Computed values

Crystal	Case	Method	Remark	Result
bare Ru(0001)	reaction [C4H11O3Si]H* + Ru(EtCp)2 → [C4H11O3Si]Ru(EtCp)* + EtCpH (Ru(EtCp)2 = bis(ethylcyclopentadienyl)ruthenium) at a full inhibitor layer of butyltrihydroxysilane (bound by Si(nBu)(OH)3 → SiC4H11O3* + ½ H2; 5.1 per nm²), 1.57 nm² cell	rev-vdW-DF2//r2SCAN+rVV10	not checked against measurements; from a constrained structure, not a true saddle	transition-state energy referenced to the reactants at infinite separation 4.68 eV; transition-state energy relative to the adsorbed state 5.27 eV
OH/H-terminated Si₀.₅Ge₀.₅(100) (Si-OH and Ge-H on every dimer, alternating from side to side along the row)	reaction O-[C3H9Si]* + MoO2Cl2 → O-MoOCl2(O[C3H9Si])* at a full inhibitor layer of (dimethylamino)trimethylsilane (bound by SiMe3(NMe2) + H* → SiC3H9* + C2H7N; 3.3 per nm²), less one molecule per cell,, surface cell area 1.22 nm²	optB88-vdW//r2SCAN+rVV10	not checked against measurements; one random arrangement of the alloy	transition-state energy referenced to the reactants at infinite separation 0.80 eV; transition-state energy relative to the adsorbed state 1.68 eV; energy of the adsorbed products relative to the separated reactants -0.43 eV
CoSi₂(111) terminating in a Si-Co-Si sandwich layer, without adsorbates	reaction Hf(NMe2)4 → C8H23HfN4* + H* (by C-H scission; Hf(NMe2)4 = tetrakis(dimethylamido)hafnium) at a full inhibitor layer of butanethiol (bound by BuSH → C4H9S* + H*; 3.6 per nm²), less one molecule per cell,, surface cell area 1.10 nm²	optB88-vdW//r2SCAN+rVV10	not checked against measurements	transition-state energy referenced to the reactants at infinite separation 0.20 eV; transition-state energy relative to the adsorbed state 1.59 eV; ΔE‡ shift of the TS level by the inhibitor (inhibited − uninhibited, best site on each) 1.99 eV
bare (110) face of tungsten	reaction Si2Cl6 → Si(SiCl3)Cl2* + Cl* at a full inhibitor layer of butanethiol (bound by BuSH → C4H9S* + ½ H2; 6.1 per nm²), surface cell area 1.48 nm²	rev-vdW-DF2//r2SCAN+rVV10	not checked against measurements; from a constrained structure, not a true saddle; the inhibitors move aside, over an unknown barrier	transition-state energy referenced to the reactants at infinite separation 2.85 eV; transition-state energy relative to the adsorbed state 3.15 eV; ΔE‡ shift of the TS level by the inhibitor (inhibited − uninhibited, best site on each) 3.42 eV
clean (100)-oriented TiN surface	reaction Ru(tmm)(CO)3 → Ru(tmm)(CO)2* + CO* (Ru(tmm)(CO)3 = tricarbonyl(trimethylenemethane)ruthenium) at a full inhibitor layer of methanesulfonic acid (bound by MeSO3H → CH3SO3* + ½ H2; 5.6 per nm²), surface cell area 1.78 nm²	r2SCAN+rVV10	not checked against measurements; a surface atom is drawn up, over an unknown barrier; from a constrained structure, not a true saddle; its electronic state is in doubt	transition-state energy referenced to the reactants at infinite separation 5.59 eV; transition-state energy relative to the adsorbed state 6.00 eV; ΔE‡ shift of the TS level by the inhibitor (inhibited − uninhibited, best site on each) 6.36 eV
amorphous SiO2 with 4.1 OH per nm²	reaction O-[C3H9Si]* + SiH2I2 → O-SiH2I* + [C3H9Si]I at a full inhibitor layer of (dimethylamino)trimethylsilane (bound by SiMe3(NMe2) + H* → SiC3H9* + C2H7N; 2.8 per nm²), less one molecule per cell,, 1.45 nm² cell	HSE06-D3(BJ)//r2SCAN+rVV10	not checked against measurements; one patch of a glass that a learned potential made; the slab has a lower form	transition-state energy referenced to the reactants at infinite separation 1.72 eV; transition-state energy relative to the adsorbed state 2.42 eV; energy of the adsorbed products relative to the separated reactants -0.34 eV; reaction energy from the separated reactants to the separated products 0.02 eV
a-HfO₂ with an OH site density of 6.7 sites/nm²	reaction O-H* + HfCp(OMe)3 → O-Hf(C5H5)(OMe)2* + MeOH (HfCp(OMe)3 = (cyclopentadienyl)trimethoxohafnium) at a full inhibitor layer of (dimethylamino)trimethylsilane (bound by SiMe3(NMe2) + H* → SiC3H9* + C2H7N; 2.5 per nm²), less one molecule per cell,, surface cell area 1.19 nm²	HSE06-D3(BJ)//r2SCAN+rVV10	not checked against measurements; one patch of a glass that a learned potential made	transition-state energy referenced to the reactants at infinite separation -0.84 eV; transition-state energy relative to the adsorbed state 0.84 eV; ΔE‡ shift of the TS level by the inhibitor (inhibited − uninhibited, best site on each) 1.09 eV; reaction energy from the separated reactants to the separated products -0.44 eV
bare (111) face of copper	reaction Ru(tmm)(CO)3 → Ru(tmm)(CO)2* + CO* (Ru(tmm)(CO)3 = tricarbonyl(trimethylenemethane)ruthenium), surface cell area 0.88 nm²	optB88-vdW//r2SCAN+rVV10	r2SCAN+rVV10 missed its lab check on barriers; an approximate top, which may be no true saddle	transition-state energy referenced to the reactants at infinite separation -0.04 eV
a-Al₂O₃ with an OH site density of 7.2 sites/nm²	reaction O-H* + SiHCl3 → O-SiHCl2* + HCl, surface cell area 1.11 nm²	HSE06-D3(BJ)//r2SCAN+rVV10	r2SCAN+rVV10 missed its lab check on barriers; a lower path may exist; an adduct forms first, over the path's highest saddle; one patch of a glass that a learned potential made; other bonds change too; the slab has a lower form	transition-state energy (relative to the separated reactants, after an earlier step) -1.03 eV
hydroxylated m-ZrO₂(1̄11) with 4.5 bridging OH/nm²	reaction O-H* + HfCl4 → O-HfCl3* + HCl at a full inhibitor layer of acetic acid (bound by AcOH + OH* → C2H3O2* + H2O; 4.5 per nm²), less one molecule per cell,, surface cell area 1.33 nm²	rev-vdW-DF2//r2SCAN+rVV10	not checked against measurements	transition-state energy referenced to the reactants at infinite separation -1.17 eV; transition-state energy relative to the adsorbed state 0.68 eV; ΔE‡ shift of the TS level by the inhibitor (inhibited − uninhibited, best site on each) 0.78 eV; energy of the adsorbed products relative to the separated reactants -1.31 eV; reaction energy from the separated reactants to the separated products -0.73 eV
wurtzite-structure (B4) CoO(0001) with 5.7 bridging OH per nm², standing in for the native oxide of cobalt	reaction C4H9S* + H2 → BuSH + H* at a full inhibitor layer of butanethiol (bound by BuSH + OH* → C4H9S* + H2O; 5.7 per nm²), surface cell area 1.40 nm²	HSE06-D3(BJ)//r2SCAN+rVV10	r2SCAN+rVV10 missed its lab check on layers' densities and losses; a higher saddle may lie on the way; an unconfirmed saddle; the reference surface relaxed to a lower form; the surface rearranged as it relaxed	transition-state energy referenced to the reactants at infinite separation 1.30 eV
bare Mo(110)	reaction HfCp2Me2 → Hf(C5H5)2Me* + Me* (HfCp2Me2 = bis(cyclopentadienyl)dimethylhafnium), 1.12 nm² cell	optB88-vdW//r2SCAN+rVV10	r2SCAN+rVV10 missed its lab check on barriers; a higher saddle may lie on the way; a lower path may exist; other bonds change too	transition-state energy referenced to the reactants at infinite separation -1.63 eV; highest barrier measured from an on-path minimum 0.14 eV
bare W₂N(001) (tetragonal, β-Mo₂N-type)	reaction Ru(EtCp)2 → C14H17Ru* + H* (by C-H scission, on the surface's metal atoms; Ru(EtCp)2 = bis(ethylcyclopentadienyl)ruthenium), surface cell area 1.46 nm²	rev-vdW-DF2//r2SCAN+rVV10	r2SCAN+rVV10 missed its lab check on barriers; crowded by its periodic images; its electronic state is in doubt; the slab has a lower form	transition-state energy referenced to the reactants at infinite separation -3.41 eV
a-InGaZnO₄ with an OH site density of 6.9 sites/nm²	reaction O-H* + Hf(OtBu)4 → O-Hf(OtBu)3* + tBuOH (Hf(OtBu)4 = tetrakis(tert-butoxo)hafnium), surface cell area 2.33 nm²	optB88-vdW//r2SCAN+rVV10	r2SCAN+rVV10 missed its lab check on barriers; one patch of a glass that a learned potential made; the slab has a lower form	transition-state energy referenced to the reactants at infinite separation -2.70 eV
amorphous Si₃N₄ film surface with NH₂ and NH site densities of 4.3 and 4.3 nm⁻², respectively	reaction [C6H5O]* + HfCl4 → Cl* + [C6H5O]HfCl3 at a full inhibitor layer of phenol (bound by phenol → C6H5O* + H*; 1.7 per nm²), less one molecule per cell,, surface cell area 1.16 nm²	optB88-vdW//r2SCAN+rVV10	not checked against measurements; an unconfirmed saddle; its edge-sharing tetrahedra may be unusually reactive; one patch of a glass that a learned potential made; the slab has a lower form	transition-state energy referenced to the reactants at infinite separation 0.14 eV; transition-state energy relative to the adsorbed state 2.14 eV
disordered RuO2 layer on Ru(0001), with 3.8 OH per nm² (a model of ruthenium's native oxide)	reaction [C6H5N]H* + Ru(EtCp)2 → [C6H5N]Ru(EtCp)* + EtCpH (Ru(EtCp)2 = bis(ethylcyclopentadienyl)ruthenium) at a full inhibitor layer of aniline (bound by aniline + OH* → C6H6N* + H2O; 3.8 per nm²), less one molecule per cell,, 1.57 nm² cell	optB88-vdW//r2SCAN+rVV10	not checked against measurements; its electronic state is in doubt; one patch of a glass that a learned potential made	transition-state energy referenced to the reactants at infinite separation 1.78 eV; transition-state energy relative to the adsorbed state 3.33 eV; energy of the adsorbed products relative to the separated reactants 0.64 eV; reaction energy from the separated reactants to the separated products 0.64 eV
bare Rh(111)	reaction [C5H14NSi]* + Hf(NMe2)4 → NMe2* + [C5H14NSi]Hf(NMe2)3* (Hf(NMe2)4 = tetrakis(dimethylamido)hafnium) at a full inhibitor layer of (dimethylamino)trimethylsilane (bound by SiMe3(NMe2) → SiC5H14N* + ½ H2; 2.0 per nm²), 0.99 nm² cell	r2SCAN+rVV10	not checked against measurements; from a constrained structure, not a true saddle; r2SCAN+rVV10's magnetism here may be an artefact	transition-state energy referenced to the reactants at infinite separation 2.82 eV; transition-state energy relative to the adsorbed state 3.84 eV